GGA-PBE run on K₂TiMoO₆ (potassium titanium molybdenum oxide) (P4/mmm), under 20 GPa finished: N(E) within ~0.2 eV of EF = 0.088 states/eV per atom
LDA run on InGa₃N₃Sb (P3m1), (0001) plane strained biaxially by -2.4%, remaining dimensions unchanged finished: calculated bandgap energy = 0.00 eV
GGA-PBEsol run on In₃N₂As (Imm2), under biaxial strain of -1% in the (001) plane finished: first-shell As bond distance (max.) = 2.611 Å, ε⊥ (normal to the (001) plane) = 1.367 %
GGA-PBE run on TiNb₂TaC₄ (titanium niobium tantalum carbide) (P2/m) finished: ΔHf = -0.73 eV per atom